Computed values

[ωB97X-D3(BJ)] the gas-phase protolysis WCl4F2 + HF → WCl3F3 + HCl: newly formed W–F bond distance in product 1 = 1.84 Å, W–F Mayer bond order in the first product (new bond) = 1.09, q_W (Hirshfeld, product 1) = 0.76 e, new H–Cl bond length in the second product = 1.28 Å, Mayer bond order of the second product's new hydrogen–chlorine bond = 0.99